Calculated properties

crystal; space group; system; method; result; observed
MgB2O4; I-4; -; DFT-r2SCAN; "density 3.16 g/cm³; energy above competing phases 57 meV/atom; cohesive energy 6.31 eV/atom"; -
Sr3Mn2Sb2Te2; R-3m; -; r2SCAN+rVV10; volume 31.9 Å³/atom; -
KBaRuF6; I-4; -; DFT-r2SCAN; volume 15.5 Å³/atom; -
Mg2BiSe3F; P21/c; -; r2SCAN+rVV10; "density 5.67 g/cm³; energy above competing phases 68 meV/atom; cohesive energy 3.72 eV/atom"; -
t-zirconium oxide; -; NSP calculation; DFT-r2SCAN; "density 6.04 g/cm³; cohesive energy 7.51 eV/atom"; "ZrO2 (phase not stated): cohesive energy = 7.7 eV per atom (heat of atomization, solid oxide); ZrO2 (tetragonal, P42/nmc): density = 6.1 g/cm³ (theoretical density)"
LiSi2BN4; I-4; -; DFT-r2SCAN; volume 8.2 Å³/atom; -
Ga2Mn3Li4Te9; C2; -; DFT-r2SCAN; bulk modulus 29 GPa; -
CuBa4N3; P2/c; -; DFT-r2SCAN; calculated band gap 0.55 eV; -
Mo4Te3; C2/m; -; r2SCAN+rVV10; formation energy 0.01 eV/atom; -
Pt3Ir3Zr2; P4mm; -; DFT-r2SCAN; formation energy -0.97 eV/atom; -
SnSc2Se5; C2/c; -; r2SCAN+rVV10; volume 25.2 Å³/atom; -
TcClF3; P21/c; -; r2SCAN+rVV10; volume 16.2 Å³/atom; -
BeLu2O4; C2/m; -; DFT-r2SCAN; net magnetic moment 0.00 μB/atom; -
Y3Tl5S12; C2/m; -; DFT-HSE06; calculated band gap 1.07 eV; -
Re5W4Zr4; C2/m; -; DFT-r2SCAN; "shear modulus 90 GPa; Young's modulus 241 GPa"; -
RuAg4O5; P-1; -; DFT-HSE06; calculated band gap 1.31 eV; -
Ba2LaNb5O15; P4/mbm; (101) surface; DFT-r2SCAN; surface energy 1.11 J/m2; -
Ti2CrN4; Fd-3m; -; DFT-r2SCAN; "shear modulus 123 GPa; Young's modulus 316 GPa"; -
Ga5Ge2Bi; Pm; -; DFT-r2SCAN; formation energy 0.06 eV/atom; -
Co2LaC2; P4/mbm; -; DFT-r2SCAN; volume 14.9 Å³/atom; -
BeCd2Te3; P42/mnm; -; r2SCAN+rVV10; net magnetic moment 0.00 μB/atom; -
IrO5As; P-1; -; r2SCAN+rVV10; calculated least direct gap 0.32 eV; -
ScAuMgSiS4; P3m1; -; r2SCAN+rVV10; net magnetic moment 0.00 μB/atom; -
Ni4V8Hf3; Fm-3m; -; the learned potential PET-OMATPES, at its own relaxed structure and not DFT's; "volume in a learned potential, at its own relaxed structure 14.37 Å³ per atom; formation energy in a learned potential, at its own relaxed structures -0.068 eV per atom; energy above rivals in a learned potential, at its own relaxed structures 183 meV per atom"; -